| Crystal | Symmetry | Case | Functional | Result |
|---|---|---|---|---|
| HgTe (mercuric telluride) | F-43m, #216 | (110) slab, 4.7 Å slab | GGA-PBE | nearest-neighbor distance averaged over all atoms 2.789 angstrom; distance between the top and bottom atomic planes of the slab 2.841 angstrom; shortest interatomic distance 2.789 angstrom |
| FePt2Ni4 | R-3m | (11-20) surface, 6.6 Å film | GGA-PBE | nearest-neighbor distance averaged over all atoms 2.461 angstrom; distance between the top and bottom atomic planes of the slab 5.432 angstrom; shortest interatomic distance 2.337 angstrom |
| fcc thorium | - | (110) slab, 10.5 Å slab | r²SCAN | nearest-neighbor distance averaged over all atoms 3.480 angstrom; distance between the top and bottom atomic planes of the slab 8.635 angstrom; shortest interatomic distance 3.470 angstrom |
| MoSeTe | Pnma | sheet, 1 layer | PBE+D3(BJ) | nearest-neighbor distance averaged over all atoms 2.628 angstrom; separation of the outermost nuclei along the surface normal 4.179 angstrom; lattice parameter a 3.315 angstrom; lattice constant b 6.020 angstrom |
| MoSi4W | - | (010)-oriented film, approximately 8 Å in thickness, {001}-oriented in the parent tetragonal frame, germanium in place of the outermost silicon | GGA-PBEsol | nearest-neighbor distance averaged over all atoms 2.598 angstrom; separation of the outermost nuclei along the surface normal 6.679 angstrom; shortest interatomic distance between a substituted site and the remainder of the film 2.663 angstrom |
| YAlInN3 | P3m1 | (11-20) surface, 6.5 Å film | GGA-PBEsol | nearest-neighbor distance averaged over all atoms 2.039 angstrom; distance between the top and bottom atomic planes of the slab 5.276 angstrom; shortest interatomic distance 1.857 angstrom |
| GeMgO6Si2 | R3, #146 | 2D sheet, 2L | rev-vdW-DF2 | nearest-neighbor distance averaged over all atoms 1.824 angstrom; separation of the outermost nuclei along the surface normal 9.573 angstrom; average interlayer distance d 6.132 angstrom |
| Au2O3 (auric oxide) | Fdd2, #43 | (010) slab, 12.8 Å slab | GGA-PBEsol | nearest-neighbor distance averaged over all atoms 1.975 angstrom; distance between the top and bottom atomic planes of the slab 11.61 angstrom; shortest interatomic distance 1.947 angstrom |